DFT results

When orthorhombic NdCo2In (Pmma, No. 51) is calculated with r2SCAN, the plasma frequency is 2.85 eV, the rms Fermi velocity is 3.24 ×10⁵ m/s, the resistivity times mean free path is 23.1 ×10⁻¹⁶ Ω m², the lowest plasma frequency is 2.36 eV, the highest plasma frequency is 3.61 eV and the resistivity times mean free path along best axis is 15.7 ×10⁻¹⁶ Ω m². We ran r2SCAN on rhombohedral Sc3Hf5As8 (R-3m, No. 166) and found that its plasma frequency is 4.74 eV, its rms Fermi velocity is 6.58 ×10⁵ m/s, its resistivity times mean free path is 15.3 ×10⁻¹⁶ Ω m², its lowest plasma frequency is 4.57 eV, its highest plasma frequency is 4.82 eV and its resistivity times mean free path along best axis is 14.9 ×10⁻¹⁶ Ω m².